{"formula": "yttrium tin nitride Y4Sn2N", "sg": "I4/mmm", "xc": "r2SCAN", "minimum Y–N interatomic distance [Å]": 2.34, "minimum Y–Sn interatomic distance [Å]": 3.15}
{"formula": "manganese rhodium germanide MnRhGe", "sg": "Ima2", "xc": "r2SCAN", "Re εr at 633 nm wavelength": 4.5, "imaginary part of the dielectric function at 633 nm": 19}
{"formula": "Pt2Ag3Au4", "sg": "C2/m", "xc": "r2SCAN", "g(EF) [per eV per atom]": 0.27}
{"formula": "ZnGa6Sn intermetallic", "sg": "P4/mmm", "xc": "r2SCAN", "first-neighbor distance r(Ga–Ga) [Å]": 2.86, "minimum Zn–Ga interatomic distance [Å]": 2.86, "minimum Ga–Sn interatomic distance [Å]": 2.96}
{"formula": "F5Hg2Si", "sg": "Cm", "xc": "r2SCAN+rVV10", "E_f [eV per atom]": -2.47}
{"formula": "strontium iron fluoride Sr2FeF6", "sg": "P2_1/c", "xc": "r2SCAN+U", "stiffness matrix element C46 [GPa]": 1.5}
{"formula": "TaMnSi2", "sg": "Immm", "xc": "r2SCAN", "stiffness matrix element C44 [GPa]": 133, "stiffness matrix element C55 [GPa]": 111, "stiffness matrix element C66 [GPa]": 130}
{"formula": "FePdAl2 intermetallic", "sg": "P4/mmm", "xc": "r2SCAN", "g(EF) [per eV per atom]": 0.25}
{"formula": "Fe3Ni4Ir intermetallic", "sg": "C2/m", "xc": "r2SCAN", "stiffness matrix element C44 [GPa]": 138, "stiffness matrix element C55 [GPa]": 87.4, "stiffness matrix element C66 [GPa]": 132, "stiffness matrix element C15 [GPa]": -19.8, "stiffness matrix element C25 [GPa]": -11.1, "stiffness matrix element C35 [GPa]": 43.6}
{"formula": "Pt8InGa2 intermetallic", "sg": "C2/m", "xc": "r2SCAN", "Ga quadrupolar coupling magnitude [MHz]": 22.0, "Ga NQR frequency ν_NQR (highest line) [MHz]": 11.9}
{"formula": "osmium(VII) oxide pentafluoride (OsOF5)", "sg": "Pna2_1", "xc": "r2SCAN+rVV10", "mean atoms-in-molecules (AIM) basin volume for Os [Å3]": 9.0, "mean atoms-in-molecules (AIM) basin volume for O [Å3]": 14.1, "mean atoms-in-molecules (AIM) basin volume for F [Å3]": 13.6}
{"formula": "barium rhodium iridium oxide Ba2RhIrO6", "sg": "C2/m", "xc": "r2SCAN", "bandgap pressure coefficient αP [meV/GPa]": -9.2, "calculated change in band gap per unit volumetric strain [eV]": 1.13, "calculated aV (lowest direct gap) [eV]": 0.63, "logarithmic derivative of the magnetic moment with respect to volume": 0.44, "modulus of hydrostatic compression [GPa]": 123}
{"formula": "SrAlBi intermetallic", "sg": "Pnma", "xc": "r2SCAN+rVV10", "unscreened Drude plasma energy [eV]": 1.54, "lowest bare plasma energy over all polarisations [eV]": 1.22, "first (lowest) plasmon energy [eV]": 12.17, "solar-weighted absorptance of an optically thick sample [%]": 55, "light transmittance τv of a 10 nm layer [%]": 22, "bandwidth of hyperbolic dispersion [eV]": 0.00}
{"formula": "CuNi2O24P6Ti3", "sg": "P1", "xc": "r2SCAN+U", "E above hull [meV atom⁻¹]": 36, "density ρ [g/cm3]": 3.46}
{"formula": "Pr2Ni2Sn", "sg": "Immm", "xc": "r2SCAN", "Re εr at 633 nm wavelength": -0.85, "imaginary part of the dielectric function at 633 nm": 22}
{"formula": "sodium copper mercury fluoride Na2CuHgF6", "sg": "P2_1/c", "xc": "r2SCAN shifted to the HSE06 gap", "zero-frequency electronic refractive index": 1.53, "high-frequency dielectric constant": 2.34, "n at 589 nm": 1.55, "optical anisotropy Δn in the long-wavelength limit": 0.044, "Δn(589 nm)": 0.047, "Abbe value": 43}